DFT results

Formula & System & Method & Remark & Result \\
\hline
amorphous In-Ga-Zn-O (In:Ga:Zn = 2:1:1) & O atom (bonded to 2 In, 1 Ga and 1 Zn; 3.43 Å from the defect) at an O vacancy holding one H (charge +1; as H on metal; the missing O was bonded to 1 In, 1 Ga and 1 Zn; nearest metals Ga at 1.7 Å, Zn at 2.1 Å, In at 2.1 Å, In at 3.6 Å and In at 3.8 Å) & LAK on r²SCAN geometries & such values missed their lab check; a learned potential made the glass & quadrupole coupling C_Q of ¹⁷O 1.29 MHz \\
a-InGaZnO4 (cooling rate 270 K/ps) & O atom (bonded to 2 In and 1 Ga; 2.73 Å from the defect) at an O vacancy holding two H (charge 0; as two H on metals; the missing O was bonded to 2 In and 2 Ga; nearest metals Ga at 1.8 Å, In at 2.1 Å, Ga at 2.4 Å, In at 2.5 Å and In at 3.6 Å) & LAK on r²SCAN geometries & such values missed their lab check; a learned potential made the glass & quadrupole coupling C_Q of ¹⁷O 4.36 MHz \\
amorphous In-Zn oxide (In:Zn = 1:1) & O atom (bonded to 3 In and 1 Zn at 1.96 to 2.34 Å), defect-free, quenched sample 4 & r²SCAN with semicore states & such values missed their lab check; a learned potential made the glass & quadrupole coupling C_Q of ¹⁷O 2.87 MHz \\
amorphous In-Ga-Zn-O (In:Ga:Zn = 5:1:6) & O atom (bonded to 4 In at 2.13 to 2.35 Å), defect-free, quenched sample 2 & HSE06 on r²SCAN geometries & such values missed their lab check; a learned potential made the glass & quadrupole coupling C_Q of ¹⁷O -1.27 MHz \\
amorphous In-Ga-Zn oxide (In:Ga:Zn = 2:2:1) & O atom (bonded to 1 In, 2 Ga and 1 Zn; 2.42 Å from the defect) at interstitial H (charge -1; as H on metal; nearest metals Ga at 1.7 Å, Zn at 1.7 Å, In at 3.0 Å, Ga at 3.0 Å and In at 3.2 Å) & HSE06 on r²SCAN geometries & such values missed their lab check; a learned potential made the glass; usually not the lowest form at this charge; includes a lasting rearrangement of the glass; the sign means little, as η is near 1 & quadrupole coupling C_Q of ¹⁷O 3.00 MHz \\
amorphous In-Ga-Zn-O (In:Ga:Zn = 1:3:6) & O atom (bonded to 1 In and 3 Zn; 2.99 Å from the defect) at an O vacancy holding one H (charge -1; as H on metal; the missing O was bonded to 1 Ga and 3 Zn; nearest metals Zn at 1.4 Å, Zn at 1.4 Å, Zn at 1.6 Å, Zn at 3.4 Å and Zn at 3.4 Å) & LAK on r²SCAN geometries & such values missed their lab check; a learned potential made the glass; metals trap two of the electrons, and in HSE06 such forms are almost never as stable as charge +1; the sign means little, as η is near 1 & quadrupole coupling C_Q of ¹⁷O -1.78 MHz \\
Ga-Zn-O in the amorphous phase (Ga:Zn at. ratio 2:1) & O atom (bonded to 3 Ga; 2.91 Å from the defect) at an O vacancy holding one H (charge -1; as H on metal; the missing O was bonded to 2 Ga and 2 Zn; nearest metals Ga at 1.1 Å, Ga at 1.7 Å, Zn at 2.5 Å, Ga at 3.2 Å and Zn at 3.4 Å) & r²SCAN & such values missed their lab check; a learned potential made the glass; metals trap two of the electrons, and in HSE06 such forms are almost never as stable as charge +1; includes a lasting rearrangement of the glass & quadrupole coupling C_Q of ¹⁷O 4.77 MHz; field-gradient asymmetry η 0.16 \\
In-Zn-O in the amorphous phase (In:Zn at. ratio 5:1) & O atom (bonded to 3 In and 1 Zn; 3.27 Å from the defect) at an O vacancy holding one H (charge +1; as H on metal; the missing O was bonded to 4 In and 1 Zn; nearest metals Zn at 1.9 Å, In at 2.4 Å, In at 2.6 Å, In at 2.8 Å and In at 2.8 Å) & HSE06 on r²SCAN geometries & such values missed their lab check; a learned potential made the glass & quadrupole coupling C_Q of ¹⁷O -1.75 MHz \\
amorphous In-Ga-Zn-O (In:Ga:Zn = 4:1:1) & O atom (bonded to 3 In and 1 Zn; 2.56 Å from the defect) at an O vacancy holding one H (charge -1; as H on metal; the missing O was bonded to 3 In and 1 Ga; nearest metals In at 1.6 Å, In at 1.7 Å, In at 2.5 Å, In at 3.3 Å and In at 3.4 Å) & LAK on r²SCAN geometries & such values missed their lab check; a learned potential made the glass; it may ionize in a larger cell; metals trap two of the electrons, and in HSE06 such forms are almost never as stable as charge +1 & quadrupole coupling C_Q of ¹⁷O -4.04 MHz \\
amorphous In-Ga-Zn-O (In:Ga:Zn = 3:2:1) & O atom (bonded to 2 In and 1 Ga; 2.87 Å from the defect) at an O vacancy holding two H (charge 0; as two H on metals; the missing O was bonded to 2 In, 1 Ga and 1 Zn; nearest metals Zn at 1.9 Å, Ga at 2.1 Å, In at 2.5 Å, In at 3.1 Å and In at 3.6 Å) & LAK on r²SCAN geometries & such values missed their lab check; a learned potential made the glass & quadrupole coupling C_Q of ¹⁷O 4.85 MHz \\
amorphous In-Ga-Zn-O (In:Ga:Zn = 3:1:1) & O atom (bonded to 1 In, 1 Ga and 2 Zn; 3.15 Å from the defect) at interstitial H (charge -1; as H on metal; nearest metals In at 1.9 Å, In at 2.1 Å, In at 2.9 Å, In at 3.2 Å and In at 3.7 Å) & LAK on r²SCAN geometries & such values missed their lab check; a learned potential made the glass; usually not the lowest form at this charge; includes a lasting rearrangement of the glass; the sign means little, as η is near 1 & quadrupole coupling C_Q of ¹⁷O -2.36 MHz \\
amorphous In-Ga-Zn-O (In:Ga:Zn = 2:1:3) & O atom (bonded to 2 In and 1 Ga at 1.89 to 2.07 Å), defect-free, quenched sample 2 & HSE06 on r²SCAN geometries & such values missed their lab check; a learned potential made the glass & quadrupole coupling C_Q of ¹⁷O 4.79 MHz \\
a-Ga2O3 & O atom (bonded to 3 Ga; 2.63 Å from the defect) at interstitial H (charge +1; as a hydroxyl; nearest metals Ga at 2.4 Å, Ga at 2.5 Å, Ga at 2.7 Å, Ga at 3.1 Å and Ga at 3.3 Å) & LAK on r²SCAN geometries & such values missed their lab check; a learned potential made the glass; includes a lasting rearrangement of the glass & quadrupole coupling C_Q of ¹⁷O 5.37 MHz \\
amorphous In-Ga-Zn-O (In:Ga:Zn = 2:3:1) & O atom (bonded to 1 In, 1 Ga and 1 Zn; 3.39 Å from the defect) at interstitial H (charge -1; as a hydroxyl; nearest metals Ga at 2.5 Å, Ga at 2.7 Å, In at 2.8 Å, In at 3.0 Å and Ga at 3.2 Å) & HSE06 on r²SCAN geometries & such values missed their lab check; a learned potential made the glass; it may ionize in a larger cell; metals trap two of the electrons, and in HSE06 such forms are almost never as stable as charge +1 & quadrupole coupling C_Q of ¹⁷O 3.69 MHz \\
In-Ga-O in the amorphous phase (In:Ga at. ratio 3:1) & O atom (bonded to 2 In and 1 Ga; 2.77 Å from the defect) at an O vacancy holding two H (charge 0; as two H on metals; the missing O was bonded to 1 In and 2 Ga; nearest metals Ga at 1.8 Å, In at 2.2 Å, Ga at 2.5 Å, Ga at 2.9 Å and Ga at 3.5 Å) & HSE06 on r²SCAN geometries & such values missed their lab check; a learned potential made the glass & quadrupole coupling C_Q of ¹⁷O 5.27 MHz \\
amorphous In-Ga-Zn-O (In:Ga:Zn = 1:1:4) & O atom (bonded to 1 Ga and 3 Zn; 3.10 Å from the defect) at an O vacancy holding one H (charge -1; as H on metal; the missing O was bonded to 1 Ga and 3 Zn; nearest metals Ga at 1.7 Å, Zn at 2.0 Å, Zn at 2.5 Å, Zn at 2.6 Å and Zn at 3.3 Å) & LAK on r²SCAN geometries & such values missed their lab check; a learned potential made the glass; it may ionize in a larger cell; metals trap two of the electrons, and in HSE06 such forms are almost never as stable as charge +1; includes a lasting rearrangement of the glass & quadrupole coupling C_Q of ¹⁷O -2.20 MHz \\
amorphous In-Ga-Zn-O (In:Ga:Zn = 4:2:3) & O atom (bonded to 1 In, 1 Ga and 2 Zn; to 1 In, 1 Ga and 1 Zn without the defect; 2.94 Å from the defect) at an O vacancy holding one H (charge -1; as H on metal; the missing O was bonded to 2 In and 2 Ga; nearest metals In at 1.5 Å, Zn at 1.7 Å, In at 2.3 Å, Ga at 2.8 Å and Ga at 3.7 Å) & LAK on r²SCAN geometries & such values missed their lab check; a learned potential made the glass; metals trap two of the electrons, and in HSE06 such forms are almost never as stable as charge +1 & quadrupole coupling C_Q of ¹⁷O 3.10 MHz \\
amorphous In-Ga-Zn-O (In:Ga:Zn = 3:1:2) & O atom (bonded to 3 In; 3.43 Å from the defect) at an O vacancy (charge +2; the missing O was bonded to 3 In and 1 Zn; nearest metals In at 2.4 Å, In at 2.5 Å, In at 2.6 Å, Zn at 2.8 Å and In at 3.5 Å) & LAK on r²SCAN geometries & such values missed their lab check; a learned potential made the glass & quadrupole coupling C_Q of ¹⁷O 5.47 MHz \\
Ga-Zn-O in the amorphous phase (Ga:Zn at. ratio 1:1) & O atom (bonded to 2 Ga and 1 Zn at 1.87 to 1.89 Å), defect-free, quenched sample 2 & LAK on r²SCAN geometries & such values missed their lab check; a learned potential made the glass & quadrupole coupling C_Q of ¹⁷O 4.64 MHz \\
In-Ga-O in the amorphous phase (In:Ga at. ratio 1:2) & O atom (bonded to 1 In and 3 Ga; 3.87 Å from the defect) at an O vacancy holding two H (charge 0; as two H on metals; the missing O was bonded to 1 In and 2 Ga; nearest metals Ga at 1.9 Å, In at 2.4 Å, In at 3.1 Å, Ga at 3.3 Å and Ga at 3.4 Å) & r²SCAN & such values missed their lab check; a learned potential made the glass; includes a lasting rearrangement of the glass & quadrupole coupling C_Q of ¹⁷O -3.10 MHz; field-gradient asymmetry η 0.59 \\
In-Zn-O in the amorphous phase (In:Zn at. ratio 1:5) & O atom (bonded to 3 Zn at 1.89 to 1.93 Å), defect-free, quenched sample 1 & r²SCAN with semicore states & such values missed their lab check; a learned potential made the glass & quadrupole coupling C_Q of ¹⁷O 2.96 MHz \\
Ga-Zn-O in the amorphous phase (Ga:Zn at. ratio 1:2) & O atom (of a hydroxyl; neighbours Zn at 2.02 Å (which has 4 O), Zn at 2.05 Å (5 O); H at 0.971 Å; 0.97 Å from the defect) at an O vacancy holding two H (charge +2; as one H on metal and a hydroxyl; the missing O was bonded to 1 Ga and 3 Zn; nearest metals Ga at 1.9 Å, Zn at 1.9 Å, Zn at 2.1 Å, Zn at 2.8 Å and Zn at 3.3 Å) & LAK on r²SCAN geometries & such values missed their lab check; a learned potential made the glass & quadrupole coupling C_Q of ¹⁷O -6.55 MHz; field-gradient asymmetry η 0.17 \\
Ga-Zn-O in the amorphous phase (Ga:Zn at. ratio 5:1) & O atom (bonded to 3 Ga and 1 Zn; to 2 Ga and 1 Zn without the defect; 2.98 Å from the defect) at interstitial H (charge -1; as a hydroxyl; nearest metals Ga at 2.3 Å, Zn at 2.4 Å, Ga at 2.5 Å, Ga at 2.6 Å and Ga at 2.7 Å) & r²SCAN & such values missed their lab check; a learned potential made the glass; metals trap two of the electrons, and in HSE06 such forms are almost never as stable as charge +1; includes a lasting rearrangement of the glass; the sign means little, as η is near 1 & quadrupole coupling C_Q of ¹⁷O -1.49 MHz; field-gradient asymmetry η 0.95 \\
amorphous In-Ga-Zn-O (In:Ga:Zn = 1:3:2) & O atom (bonded to 1 In and 2 Ga at 1.85 to 2.17 Å), defect-free, quenched sample 1 & LAK on r²SCAN geometries & such values missed their lab check; a learned potential made the glass & quadrupole coupling C_Q of ¹⁷O 4.80 MHz \\
amorphous In-Zn oxide (In:Zn = 1:3) & O atom (bonded to 1 In and 2 Zn; 2.68 Å from the defect) at an O vacancy holding two H (charge +2; as one H on metal and a hydroxyl; the missing O was bonded to 1 In and 3 Zn; nearest metals Zn at 1.9 Å, Zn at 1.9 Å, In at 2.4 Å, Zn at 2.5 Å and Zn at 3.0 Å) & HSE06 on r²SCAN geometries & such values missed their lab check; a learned potential made the glass & quadrupole coupling C_Q of ¹⁷O 4.61 MHz \\